Simulation summary

adsorbate-free Co (0001) facet, surface Co atom (bonded to H and 9 Co; level with the adsorbate-free surface's top heavy atom; one of 2 alike) beside reacted SiH4 (split into SiH3 (on Co) and H (on Co)), adsorbed at a surface density of 1.19 × 10¹⁴ per cm² by PBEsol ΔSCF on r²SCAN+rVV10 geometries (remark: its lab check passed, but had no case like this; other products may be lower; about the mean of a spin-split line) → Co 2p3/2 BE shift from the substrate signal -0.16 eV
adsorbate-free (111) surface of CoSi2 with Si/Co/Si as its top three atomic layers, surface Co atom (bonded to 7 Si, and to Si of the adsorbate; 0.4 Å below the adsorbate-free surface's top heavy atom) beside reacted SiMe2Cl2 (split into C2H6ClSi (on Co) and Cl (on Co and Si)), adsorbed at a surface density of 0.91 × 10¹⁴ per cm² by r²SCAN ΔSCF on r²SCAN+rVV10 geometries (remark: its lab check passed, but had no case like this; other products may be lower) → Co 2p3/2 BE shift from the substrate signal 0.04 eV, initial-state Co 2p3/2 chemical shift referenced to the substrate signal 0.18 eV, relaxation contribution to the Co 2p3/2 chemical shift with respect to the substrate peak -0.14 eV